crystal & symmetry & case & method & remark & result \\
\hline
monoclinic As$_{2}$Se$_{3}$ & P2$_{1}$/c, no. 14 & As-site Ba, Wyckoff position 4e, coordinated by 3 Se at 2.42 Å on average & r2SCAN+rVV10 & - & d$_{NN}$(Ba–Se) at q = +1 3.20 angstrom; Ba dopant offset from the lattice site at q = +1 1.04 angstrom; d$_{NN}$(Ba–Se) at q = -1 3.11 angstrom; Ba dopant offset from the lattice site at q = -1 0.89 angstrom \\
cristobalite-like GeSe$_{2}$ & I$\bar{4}$2d, no. 122 & Ge-site Ba & r2SCAN+rVV10 & this charge state isn't settled & d$_{NN}$(Ba–Se) at q = -2 3.04 angstrom; Ba dopant offset from the lattice site at q = -2 0.12 angstrom \\